Simulation summary

We ran CCSD(T)//ωB97X-D3(BJ) on the gas-phase dipolar dissociation e⁻ + CrF → Cr⁺ + F⁻ + e⁻ (remark: not checked against measurements) and found that its 0 K thermochemical threshold energy is 8.47 eV.
When a single O atom on freestanding 1L h-BN with one V_B defect is calculated with HSE06-D3(BJ) on r2SCAN+rVV10 geometries (remark: barely checked against measurements), the E_b (most stable site, vs. free atom, positive when bound) is 5.16 eV, the energy relative to ½ O2 (at its deepest site) is -2.48 eV and the energy relative to an adatom on the pristine sheet (at its deepest site) is -3.76 eV.
We ran LAK + Landauer transport on C at the Σ5 (310)[001] symmetric tilt grain boundary in bcc Mo (interstitial, 1.27 solute atoms per nm²) (remark: the same calculation in r2SCAN missed its lab check on pure metals' clean boundaries; may not be converged) and found that its increase in resistance-area product over the clean boundary is 0.095 fΩ m², its RA is 0.798 fΩ m², its mean electron reflection probability is 48.5 % and its area-normalised Landauer conductance, G/A is 0.6084 ×10¹⁵ S/m².
We ran rev-vdW-DF2 on adsorbed RuH2(PF3) on Ru(0001) and found that its net atoms-in-molecules (AIM) charge of the adsorbate is -0.38 e, its work function change upon adsorption at one adsorbate per 1.02 nm² is 0.10 eV and its highest harmonic wavenumber of the adsorbate is 1601 cm⁻¹.
We ran ωB97M-V/SMD//B3LYP-D4 on the aqueous cleavage of the Si-C bond of SiF3-CH2SiH3 (a cluster model of SiC or SiCO) by F⁻ (3 further explicit waters, etchant at 1 mol/L, associative path) (remark: this method missed its lab check) and found that its electronic energy of the pre-reaction complex with respect to the separated reactants is -21.2 kJ mol⁻¹, its E_el(INT1, adduct) − E_el(separated reactants) is -80.5 kJ mol⁻¹, its TS2 electronic energy referenced to the free reactants (Si-O bond-forming step) is -62.1 kJ mol⁻¹, its E_elec rel. to isolated reactants (2nd intermediate, adduct) is -71.9 kJ mol⁻¹, its electronic energy of the third transition state (Si–C bond breaking with hydrogen transfer) with respect to the isolated reactants is 43.6 kJ mol⁻¹ and its electronic energy ΔE of the product complex referenced to the free reactants is -169.8 kJ mol⁻¹.
When gaseous GaF2(OH) is calculated with PBE0-D3(BJ), the dipole moment μ is 2.06 D, the HOMO level is -10.09 eV, the computed energy difference between the LUMO and the HOMO is 8.08 eV, the zero-point vibrational energy is 47.0 kJ mol⁻¹, the standard molar entropy at 298 K is 313 J/(mol K) and the strongest IR band position (harmonic) is 763 cm⁻¹.
We ran r2SCAN on polar Pca2₁ ZrO2 containing Sc on 6.25% of cation sites together with compensating O-site vacancies on 1.56% of O sites (Zr30Sc2O63 SQS (one configuration), (111) film strained biaxially by +1%, collective polarization reversal, o-t-o path) (remark: not checked against measurements) and found that its switching barrier E_b is 28.7 meV per formula unit, its E_reversed − E_initial (dopants fixed in place) is 6.1 meV per formula unit and its switched charge density along c divided by two (P_s) is 45.2 μC/cm².
We ran DD-RSH-CAM + a hydrogenic model with r2SCAN's band mass on Te_Sb in GaSb (remark: an unsure finite-size correction; spin-orbit coupling matters here, and is left out; this method missed its lab check) and found that its ε(+1/0) − E_v is 1.01 eV and its E_c − ε(+1/0) is 0.00 eV.
We ran scalar-relativistic PBE0 on the niobium–antimony neutral-atom pair in isolation (zero of energy at infinitely separated atoms, lowest electronic state obtained) (remark: not checked against measurements) and found that its pair potential V(r) at r = 2.4 Å is -2.297 eV.
We ran r2SCAN ΔSCF on r2SCAN+rVV10 geometries on a Hf atom (in AlCl2H5HfN3; bonded to 3 N, and to 4 N of the surface) of the adsorbed product of the step Hf-N-H* + AlCl3 → Hf-N-AlCl2* + HCl (earlier: HfCl4 binds at N-H and loses Cl as HCl, then NH3 replaces the grafted group's Cl with NH2, releasing HCl (three times)) on β-Si3N4(0001) (6.0 NH2/nm², 6.0 NH/nm²) (adsorbed at an areal density of 0.67/nm²) (remark: its lab check passed, but had no case like this; its calibration, in a metal, may not carry over; the product may have lower forms; less sure for a transition metal in a compound) and found that its Hf 4f7/2 BE (vs. E_vac of the adsorbate-free surface, one-point calibration to experiment) is 19.36 eV.
When (cyclopentadienyl)tris(dimethylamido)hafnium adsorbed on a full inhibitor layer of butyl(dimethylamino)dimethylsilane (bound by SiMe2(nBu)(NMe2) + H* → SiC6H15* + C2H7N; 2.1 per nm²) on amorphous SiO2 with 4.1 OH/nm² (surface cell area 1.45 nm², p = 10 Pa) is calculated with transition-state theory on r2SCAN+rVV10 (remark: not checked against measurements; one patch of a glass that a learned potential made; the slab has a lower form; with estimated vibrations), the log10 of the equilibrium site occupancy (fraction of sites) by the intact molecule at 250 °C, neglecting reactions is -8.8.
When SiH4/C54-TiSi2(111) (Si termination, Cl precoverage 7.3 nm⁻²) (1.36 nm² surface supercell) is calculated with rev-vdW-DF2 (remark: the surface itself rearranges; the layer rearranges into a lower form than its reference; may include a further rebuilding of the surface), the longest Si-H bond length in the adsorbate is 1.50 angstrom.
We ran HSE06 ΔSCF on an O atom (bonded to 3 Ga at 1.83 to 1.93 Å; 2.2 Å into the β-Ga2O3 from the interface) in a stack of a-SiO2/β-Ga2O3(010) (remark: atoms' shifts narrowly missed their lab check; one small model of the interface) and found that its O 1s XPS chemical shift from the mean line in the interior of the β-Ga2O3 layer is 0.00 eV.
We ran CCSD(T)//PBE0-D3(BJ) on the gas-phase reaction Al(CH3CH(CH2)CH3)2(CH3) → Al(CH3CH(CH2)CH3)2 + CH3 (remark: not checked against measurements) and found that its reaction enthalpy at 298 K is 343.4 kJ mol⁻¹.
When the surface reaction Al(CH3)3(ads) + IrF6(ads) → Al(CH3)3F(ads) + IrF5(ads) on Al/Ir-terminated IrAl(110) is calculated with RPBE//rev-vdW-DF2 (remark: this method puts whole depositions too far uphill; a bond is so stretched that an adsorbate may be little more than its pieces; the surface itself rearranges), the reaction energy at infinite separation of the adsorbed species is -2.81 eV.
When the gas-phase reaction Si(iBu)(OMe)3 → SiH(OMe)3 + Me2C=CH2 is calculated with CCSD(T)//PBE0-D3(BJ) (remark: not checked against measurements), the single-step enthalpy barrier at 298 K is 308.3 kJ mol⁻¹.
We ran B2GP-PLYP-D3(BJ)//ωB97X-D3(BJ) on the gas-phase ion-pair process e⁻ + Sn(NH2)2 → Sn(NH2)⁺ + NH2⁻ + e⁻ (remark: not checked against measurements) and found that its 0 K thermochemical threshold energy is 9.12 eV.
We ran PBEsol (partly with r2SCAN force constants) + T-matrix and Boltzmann transport on Rh_Ga in GaN (q = +2, without phonon-carrier scattering, orientational average) (remark: the same calculation in r2SCAN missed its lab check on dopants that give free carriers; the defect's scattering is probably a little low; from a small supercell, whose images affect the defect strongly) and found that its lattice contribution to the thermal conductivity at room temperature with 1 × 10¹⁷ defects per cm³ is 224 W m-1 K-1, its 300 K lattice thermal conductivity at a defect density of 1E18 cm-3 is 221 W m-1 K-1, its κ_L at room temperature with 1 × 10¹⁹ defects/cm³ is 197 W m-1 K-1, its phononic thermal conductivity at room temperature with 1 × 10²⁰ defects per cubic centimeter is 122 W m-1 K-1 and its 300 K lattice thermal conductivity at a defect density of 1E21 cm-3 is 55.6 W m-1 K-1.
When a Zn atom (bonded to 4 O; 2.54 Å from the defect) at interstitial H (charge +1; as a hydroxyl; nearest metals Ga at 2.3 Å, Zn at 2.4 Å, Zn at 2.5 Å, Ga at 2.6 Å and Zn at 3.2 Å) in a-InGaZnO4 (cooling rate 3 K/ps) is calculated with r2SCAN (remark: not checked against measurements; a learned potential made the glass; without the cell's charged background, about 0.2 eV higher per unit of positive charge; with the core hole its sign may differ), the ΔE_B(Zn 1s, initial state) with respect to the pristine-film Zn average is 0.29 eV and the defect-induced initial-state shift in the Zn 1s binding energy of the same atom is -0.02 eV.
When an O vacancy with added H near the interface of amorphous SiO2 on amorphous InGaZnO4 (model 2) (2.1 Å into the amorphous InGaZnO4 from interface 2) is calculated with HSE06 (remark: one site in one model), the total spin magnetisation in charge state +1 is 0.00 μ_B, the nearest-neighbor distance of the H atom, to In, charge state +1 is 1.973 angstrom and the intrinsic atomic orbital (IAO) partial charge of H in charge state +1 is -0.33 e.
When wurtzite-structure AlN containing 8.33 at.% calcium and 8.33 at.% hafnium relative to total cations (zero pressure, one Al40Ca4Hf4N48 SQS) is calculated with PBEsol (remark: the same calculation in r2SCAN+rVV10 missed its lab check), the in-plane optical dielectric constant (perpendicular to c) is 5.01 and the high-frequency dielectric constant parallel to the c axis is 5.29.
When an isolated pair of neutral Ca and Cd atoms (lowest electronic state found, relative to the separate atoms) is calculated with scalar-relativistic CCSD(T) (remark: not checked against measurements), the pair potential V(r) at r = 1.3 Å is 45.45 eV, the pair potential V(r) at r = 1.4 Å is 32.09 eV, the pair potential V(r) at r = 1.5 Å is 23.06 eV, the pair potential V(r) at r = 1.6 Å is 16.93 eV, the pair potential V(r) at r = 1.8 Å is 9.461 eV and the pair potential V(r) at r = 2 Å is 5.589 eV.
We ran r2SCAN+rVV10 on N2O/freestanding 1L-MoS2 with V_S in the top S plane at a concentration of 1 per 16 sites of that plane (intact molecule, surface coverage 0.72 nm^-2) (remark: at best metastable, as a reacted form is lower in r2SCAN+rVV10) and found that its surface deformation energy is 0.09 eV, its deformation energy of the adsorbate is 4.98 eV, its ΔE_int of the deformed adsorbate and slab is -7.00 eV, its adsorption energy contribution from nonlocal vdW correlation is -0.31 eV, its adsorption-induced change in zero-point energy is -0.01 eV and its highest harmonic vibrational frequency of the adsorbate is 1652 cm⁻¹.
We ran rev-vdW-DF2//r2SCAN+rVV10 on the reaction Zr* + 4 F* + 2 SiH4(g) → Zr vacancy + ZrH2F2(g) + 2 SiH3F(g) at a top Zr atom (originally bonded to 6 F) on β-ZrF4(100) (1.54 nm² cell) (remark: r2SCAN+rVV10 missed its lab check on which materials etch) and found that its ΔE_rxn per atom removed (overall reaction) is 4.91 eV.
When a Hf atom (bonded to 4 Cl, and to 2 F of the surface) of intact adsorbed HfCl4 on fluorinated (-111) facet of m-HfO2 (θ_F = 18.3 nm⁻²) (adsorbed at an areal density of 0.76/nm²) is calculated with PBEsol ΔSCF on r2SCAN+rVV10 geometries (remark: not checked against measurements; the surface is metastable, as it has a lower form; partly dissociated, with a bond stretched by over 18%; a bond of the surface opens; less sure for a transition metal in a compound), the shift in Hf 4f7/2 core ionisation energy relative to hafnium attached to 4 Cl in HfCl4 gas is -0.69 eV.
When the gas-phase dissociation Pt(MeCp)Me → Pt(MeCp) + CH3 is calculated with ωB97M-V//ωB97X-D3(BJ) (remark: not checked against measurements; a ground state's spin is unsure), the bond dissociation energy at 0 K is 2.90 eV.
We ran r2SCAN on a Zn atom (with a share of the trapped electrons; neighbours O at 1.96, 1.99 and 2.48 Å; nearest metal Zn at 2.40 Å; 1.63 Å from the defect) at an O vacancy (charge 0; the missing O was bonded to 1 In, 1 Ga and 2 Zn; nearest metals Zn at 1.6 Å, Zn at 1.7 Å, In at 2.1 Å, Ga at 2.9 Å and Ga at 3.7 Å) in amorphous In-Ga-Zn-O (In:Ga:Zn = 1:1:2) (remark: a learned potential made the glass; includes a lasting rearrangement of the glass) and found that its Δn_s in the atomic sphere relative to the same atom without the defect is 0.13.
When the gas-phase electron-impact dissociative ionization e + Mo(PF3)2 → Mo(PF3)⁺ + PF3 + 2e is calculated with ωB97M-V//ωB97X-D3(BJ) (remark: not checked against measurements; a ground state's spin is unsure), the 0 K thermochemical threshold energy is 7.52 eV.
We ran LDA on polar Pca2₁ HfO2 containing Sr on 3.12% of cation sites together with compensating O-site vacancies on 1.56% of O sites (Hf31SrO63 SQS (one configuration), (001) film strained biaxially by +1%, collective polarization reversal, anions crossing the cation planes, Pbcm-mediated) (remark: the same calculation in r2SCAN+rVV10 missed its lab check; real films switch at far lower fields) and found that its E_c,int from the path's maximum slope, forward direction is 18.3 MV/cm and its ideal coercive field from the steepest point of the switching energy profile, backward is 18.2 MV/cm.
We ran B2GP-PLYP-D3(BJ)//ωB97X-D3(BJ) on the gas-phase dissociation MoCpCl(CO)3 → MoCp(CO)3 + Cl (remark: not checked against measurements) and found that its bond dissociation energy at 0 K is 3.13 eV.
When an O atom (neighbours Ga at 1.93 Å (which has 5 O), Zn at 2.01 Å (4 O), In at 2.17 Å (6 O), In at 2.28 Å (5 O); 2.52 Å from the defect) at an O vacancy holding two H (charge 0; as two H on metals; the missing O was bonded to 3 In and 1 Zn; nearest metals Zn at 2.1 Å, In at 2.2 Å, In at 2.3 Å, In at 2.5 Å and Zn at 3.1 Å) in amorphous In-Ga-Zn-O (In:Ga:Zn = 4:2:3) is calculated with r2SCAN (remark: not checked against measurements; a learned potential made the glass; with the core hole its sign may differ), the ΔE_B(O 1s, initial state) with respect to the pristine-film O average is -0.04 eV and the defect-induced initial-state shift in the O 1s binding energy of the same atom is 0.38 eV.
We ran one-shot HSE06 on r2SCAN+rVV10 orbitals and geometries on a free-standing (112) film of 8 cation layers cut from tetragonal (P42/nmc) Hf0.5Zr0.5O2 (indexed on a 3.6 × 3.6 × 5.2 Å cell, Hf and Zr in alternate planes, with 4 H2O taken up on each face per 37 Å² cell) (remark: not checked against measurements) and found that its energy of the parent bulk crystal relative to the bulk monoclinic (P21/c) phase is 125.9 meV per cation.